{"formula": "hexagonal diamond Si", "case": "biaxially strained by +1% in the (10-10) plane, cell otherwise fixed", "xc": "spline MEAM (force field)", "energy relative to the unstrained structure [meV/atom]": 3.372, "mean biaxial stress (tension positive) [GPa]": 2.703}
{"formula": "monoclinic Si8C3Ge5", "sg": "Cm, No. 8", "case": "biaxially strained by +2.4% in the (001) plane, cell otherwise fixed", "xc": "GGA-PBEsol", "remark": "doubtful", "energy relative to the unstrained structure [meV/atom]": 14.82}
{"formula": "monoclinic Ti2Nb2MoN5", "sg": "Cm, No. 8", "case": "+2.4% equibiaxial strain in (001)", "xc": "PET-OMAD-S (machine-learned potential)", "energy relative to the unstrained structure [meV/atom]": 15.25, "mean biaxial stress (tension positive) [GPa]": 9.685}
{"formula": "monoclinic Co2Ni", "sg": "Cm, No. 8", "case": "+1% uniaxial deformation along [001]", "xc": "PET-OMat-S (machine-learned potential)", "energy relative to the unstrained structure [meV/atom]": 0.739, "uniaxial stress σ (positive in tension) [GPa]": 2.199}
{"formula": "rhombohedral MgCdGeSiO6", "sg": "R3, No. 146", "case": "+1.5% equibiaxial strain in (0001)", "xc": "PET-MAD-S 1.6 (machine-learned potential)", "energy relative to the unstrained structure [meV/atom]": 6.595, "mean biaxial stress (tension positive) [GPa]": 6.920}
{"formula": "tetragonal GeSiO4", "sg": "I4_1md, No. 109", "case": "+1% equibiaxial strain in (001)", "xc": "GGA-PBEsol", "energy relative to the unstrained structure [meV/atom]": 1.938, "mean biaxial stress (tension positive) [GPa]": 4.025}
{"formula": "rhombohedral Mg2TiSiO6", "sg": "R3, No. 146", "case": "+3% uniaxial deformation along [0001]", "xc": "rigid-ion Morse (force field)", "energy relative to the unstrained structure [meV/atom]": 7.261, "uniaxial stress σ (positive in tension) [GPa]": 7.798}
{"formula": "monoclinic GeC3O8", "sg": "C2, No. 5", "case": "+1.5% equibiaxial strain in (001)", "xc": "MACE-MPA-0 (machine-learned potential)", "energy relative to the unstrained structure [meV/atom]": 1.782, "mean biaxial stress (tension positive) [GPa]": 1.831}
{"formula": "orthorhombic tridymite (SiO2)", "sg": "C222_1, No. 20", "case": "+2% equibiaxial strain in (100)", "xc": "BKS (force field)", "energy relative to the unstrained structure [meV/atom]": 3.253, "mean biaxial stress (tension positive) [GPa]": 1.779}
{"formula": "hexagonal Sc4GeAlC2", "sg": "P-6m2, No. 187", "case": "-1.5% uniaxial deformation along [0001]", "xc": "PET-OMat-S (machine-learned potential)", "energy relative to the unstrained structure [meV/atom]": 2.235, "uniaxial stress σ (positive in tension) [GPa]": -2.765}
{"formula": "monoclinic MgCdZn4O6", "sg": "Cm, No. 8", "case": "[001], [010] shear strain component = +5.4%", "xc": "r²SCAN", "energy relative to the unstrained structure [meV/atom]": 4.022, "shear stress component [GPa]": 1.920}
{"formula": "rhombohedral FeCoSi4", "sg": "R-3m, No. 166", "case": "-1.2% equibiaxial strain in (0001)", "xc": "GGA-PBEsol", "remark": "doubtful", "energy relative to the unstrained structure [meV/atom]": 2.824}